Simulation summary

Within SevenNet-l3i5 (machine-learned potential), a (001)-oriented surface of hafnium chromium nitride Hf3Cr2N5 (space group I4/mmm) (slab thickness = 10.9 Å) is found to have a surface energy of 1.2 J/m².
Within PBEsol, a neutral S interstitial in Cd6Zn2SSe7 (space group P3m1) (48-atom cell, from the pure elements) is found to have a formation energy of 0.9 eV.
Within EAM (force field), the (001) surface of Ta3WMo8 (space group Immm) (14.3 Å film) is found to have a surface energy of 2.3 J/m².
Within PBEsol, Ag2Cu3Al intermetallic (space group P2/m) is found to have a lowest optical phonon at the zone centre (negative if imaginary) of 61.44 cm⁻¹.
W_{Ni} in fluorite-type nickel disilicide (site fraction 1/16) was studied in HSE12s (remark: doubtful), where its density of states within about 0.4 eV of the Fermi level equals 0.230 states/eV per atom.
Within r²SCAN, the lanthanum manganese platinum arsenide La2MnPt3As4 (space group P-4m2) (remark: not the ground state) is found to have a density of states within about 0.4 eV of the Fermi level of 0.362 states/eV per atom, a spin polarisation near the Fermi level of -19.15 % and a largest spin moment on one atom of 3.873 μB.
Within HSE12, a (110)-oriented surface of Sc5Ag4Al intermetallic (space group P4/mmm) (slab thickness = 4.8 Å) is found to have a theoretical band gap of 0.0 eV.
The (111) surface of L12 TiAl3 (space group Pm-3m) (6.8 Å film) was studied in HSE06 (remark: doubtful: it includes the strain energy of another functional's geometry), where its surface energy equals 1.1 J/m².